Computed values

r²SCAN run on GaAs (space group F-43m), Ti on Ga's site at the As core of the 90° Shockley partial, Burgers vector 1/6⟨112⟩, line along ⟨110⟩, glide plane (111), core structure: glide set, with the double-period reconstruction, one defect per 16.0 Å of line (remark: this method missed its lab check in Si; includes the potential of a charged line, which depends on the cell) finished: dislocation binding energy with the Fermi level at the middle of the band gap, positive if attractive, defect charge 0 in the bulk and -1 at the dislocation core = 1.04 eV, dislocation binding energy of the defect with charge -1, positive if attractive = 1.55 eV
HSE06 on r2SCAN geometries run on silicon (Si) (space group Fd-3m, #227), Ti substituting for Si at an undissociated screw dislocation, Burgers vector 1/2⟨110⟩, line along ⟨110⟩, core structure: glide set, reconstructed with a double period, one defect per 15.4 Å of line (remark: the same calculation in r2SCAN missed its lab check) finished: dislocation binding energy of the defect with charge 0, positive if attractive = 1.33 eV, dislocation binding energy of the defect with charge -1, positive if attractive = 1.45 eV
HSE06 on r2SCAN geometries run on silicon carbide (SiC) (space group P6_3mc, #186), Si-site Sc at the Si-core Frank partial dislocation of vacancy character, 4H polytype, b = 1/4[0001], line direction ⟨11-20⟩, fault plane (0001), lowest-energy core found, one defect every 12.3 Å along the line (remark: the same calculation in r2SCAN missed its lab check in Si; the clean core has a lower form, which was corrected for) finished: dislocation binding energy for a Fermi level 0.59 eV above the valence band maximum, positive if attractive = 4.10 eV, dislocation binding energy for a Fermi level 2.27 eV above the valence band maximum, positive if attractive = 2.12 eV
HSE06 on r2SCAN geometries run on gallium nitride (GaN) (space group P6_3mc, #186), vacant Ga site at the perfect screw dislocation of basal type, Burgers vector 1/3⟨11-20⟩, line along ⟨11-20⟩, core structure: shuffle set, in the middle of a six-membered ring, one defect per 12.7 Å of line (remark: the same calculation in r2SCAN missed its lab check in Si; the core shifts or is rebuilt, so it depends on the defects' spacing) finished: dislocation binding energy with the Fermi level at the middle of the band gap, positive if attractive, defect charge -1 in the bulk and 0 at the dislocation core = 3.59 eV, dislocation binding energy of the defect with charge +3, positive if attractive = 4.73 eV, dislocation binding energy of the defect with charge 0, positive if attractive = 3.74 eV, dislocation binding energy of the defect with charge -1, positive if attractive = 3.22 eV, dislocation binding energy of the defect with charge -2, positive if attractive = 2.58 eV, dislocation binding energy of the defect with charge -3, positive if attractive = 2.09 eV
dielectric-dependent r2SCAN hybrid on r2SCAN geometries run on indium phosphide (InP) (space group F-43m, #216), Al_In at the In core of the 90° Shockley partial dislocation, Burgers vector 1/6⟨112⟩, line along ⟨110⟩, glide plane (111), core structure: glide set, with the double-period reconstruction, one defect per 16.7 Å of line (remark: the same calculation in r2SCAN missed its lab check in Si) finished: dislocation binding energy of the defect with charge 0, positive if attractive = 0.17 eV